Computed values

- dittmarite-type KNiPO4·H2O (110), H-terminated, with O and O beneath: r2SCAN+U outward shift δz of outer H atoms with respect to mid-slab -0.27 angstrom
- ScAu3 (010) (space group No. 59), terminated by half a layer of ScAu, with 2 Au beneath: DFT-r2SCAN outward shift δz of outer Sc atoms with respect to mid-slab -0.28 angstrom, outward shift δz of outer Au atoms with respect to mid-slab -0.12 angstrom
- Pt2Ga3 (10-10) (space group No. 164), terminated by half a layer of Ga, with PtGa beneath: DFT-r2SCAN outward shift δz of outer Ga atoms with respect to mid-slab 0.07 angstrom
- BaLaPt2Zn2 (space group P-3m1), (0001) surface, ending in half a plane of Ba over Zn: DFT-r2SCAN outward shift δz of outer Ba atoms with respect to mid-slab -0.39 angstrom
- Mg2SnSe4 (100) (space group No. 62), Mg-terminated, with 2 Se beneath: r2SCAN+rVV10 outward shift δz of outer Mg atoms with respect to mid-slab -1.57 angstrom
- ErCu2Si2 (001) (space group No. 139), terminated by half a layer of Er, with Si beneath: DFT-r2SCAN outward shift δz of outer Er atoms with respect to mid-slab -0.38 angstrom
- B4 MgSe (11-20), MgSe-terminated, with MgSe beneath: r2SCAN+rVV10 outward shift δz of outer Mg atoms with respect to mid-slab -0.41 angstrom, outward shift δz of outer Se atoms with respect to mid-slab 0.15 angstrom
- Cu9O2(PO4)4(OH)2 (space group P-1), (01-1) surface, ending in O over Cu: DFT-r2SCAN outward shift δz of outer O atoms with respect to mid-slab -0.08 angstrom
- Y2Pt3CuSi4 (112) (space group No. 115), PtSi-terminated, with Y2PtCuSi2 beneath: DFT-r2SCAN outward shift δz of outer Si atoms with respect to mid-slab -0.17 angstrom, outward shift δz of outer Pt atoms with respect to mid-slab -0.26 angstrom
- γ-Ca2GeO4 (100), Ca-terminated, with 2 O beneath: DFT-r2SCAN outward shift δz of outer Ca atoms with respect to mid-slab -0.31 angstrom
- β-Cu2P2O7 (001) (space group No. 12), terminated by half a layer of Cu, with 2 O beneath: DFT-r2SCAN outward shift δz of outer Cu atoms with respect to mid-slab -0.84 angstrom
- PuTe3 (010) (space group No. 63), terminated by 2 Te, with Pu beneath: r2SCAN+rVV10 outward shift δz of outer Te atoms with respect to mid-slab 0.01 angstrom
- Y3Ge4 (010) (space group No. 63), terminated by half a layer of Ge, with Y beneath: DFT-r2SCAN outward shift δz of outer Ge atoms with respect to mid-slab -0.48 angstrom
- Bi3PS3 (space group P21/m), (001) surface, ending in Bi over 2 S: r2SCAN+rVV10 outward shift δz of outer Bi atoms with respect to mid-slab -0.14 angstrom
- Y2PtSn (100) (space group No. 11), Y-terminated, with Y and PtSn beneath: DFT-r2SCAN outward shift δz of outer Y atoms with respect to mid-slab -0.24 angstrom
- C4H16I4N2O2Pb (001) (space group No. 14), terminated by I (out of HI), with H, H (out of HI) and H beneath: r2SCAN+rVV10 outward shift δz of outer I atoms with respect to mid-slab -0.35 angstrom
- Ti6Sn2N (10-11) (space group No. 164), terminated by 2 Ti, with TiSn beneath: DFT-r2SCAN outward shift δz of outer Ti atoms with respect to mid-slab -0.19 angstrom
- Ba2ZrF8 (space group Pnma), (001) surface, ending in 2 F over F: DFT-r2SCAN outward shift δz of outer F atoms with respect to mid-slab -0.10 angstrom
- YPt2Ge2 (100) (space group No. 129), YPt2Ge2-terminated, with YPt2Ge2 beneath: DFT-r2SCAN outward shift δz of outer Y atoms with respect to mid-slab -0.34 angstrom
- cubic K3Sb (100) (space group No. 225), terminated by half a layer of K, with KSb beneath: r2SCAN+rVV10 outward shift δz of outer K atoms with respect to mid-slab -0.13 angstrom
- ZrAg2 (space group I4/mmm), (001) surface, ending in Ag over Zr: DFT-r2SCAN outward shift δz of outer Ag atoms with respect to mid-slab 0.11 angstrom
- CdSiN2 (110) (space group No. 122), N-terminated, with CdSi beneath: DFT-r2SCAN outward shift δz of outer N atoms with respect to mid-slab 0.04 angstrom
- SmPtSn (space group Pnma), (101) surface, ending in Sm2Pt over Sn: DFT-r2SCAN outward shift δz of outer Pt atoms with respect to mid-slab -0.51 angstrom
- Y2V2O7 (space group Fd-3m), (211) surface, ending in half a plane of YV over 2 O: DFT-r2SCAN outward shift δz of outer V atoms with respect to mid-slab -0.25 angstrom, outward shift δz of outer Y atoms with respect to mid-slab -0.35 angstrom
- ZrSe2S (001) (space group No. 11), terminated by 2 Se, with Zr beneath: r2SCAN+rVV10 outward shift δz of outer Se atoms with respect to mid-slab 0.01 angstrom
- SrZn2F6 (space group P-31m), (11-20) surface, ending in 2 F over F: DFT-r2SCAN outward shift δz of outer F atoms with respect to mid-slab -0.14 angstrom
- La6BiO12 (21-31) (space group No. 148), O-terminated, with O and 2 O beneath: DFT-r2SCAN outward shift δz of outer O atoms with respect to mid-slab -0.32 angstrom
- Sr4CaO5 (space group I4/m), (110) surface, ending in SrO over SrO and CaO: DFT-r2SCAN outward shift δz of outer O atoms with respect to mid-slab -0.15 angstrom, outward shift δz of outer Sr atoms with respect to mid-slab -0.09 angstrom
- Ru6ZnSi5 (011) (space group No. 71), terminated by half a layer of Zn, with Ru beneath: DFT-r2SCAN outward shift δz of outer Zn atoms with respect to mid-slab 0.08 angstrom
- Al2SeO6 (space group Pnnm), (101) surface, ending in O over AlO: DFT-r2SCAN outward shift δz of outer O atoms with respect to mid-slab -0.10 angstrom
- ScAl(BO3)2 (10-14) (space group No. 148), O-terminated, with O and B beneath: DFT-r2SCAN outward shift δz of outer O atoms with respect to mid-slab -0.09 angstrom
- Rb2O2 (space group Immm), (011) surface, ending in Rb over O: DFT-r2SCAN (remark: The ionisation energy lies outside the usual range, so it may be wrong) outward shift δz of outer Rb atoms with respect to mid-slab 0.02 angstrom